PBEsol on rescaled r2SCAN geometries gives (111) cleavage with Y replacing Al atoms at the fracture plane in aluminum in Fm-3m (1 Y per 4 primitive in-plane unit cells (planar density 3.63 × 10¹⁴ cm⁻²), electrically neutral cell, fracture plane between layers initially 2.30 Å apart) (remark: not checked against measurements) a relaxed W_sep (total for the two surfaces) of 1.866 J m-2.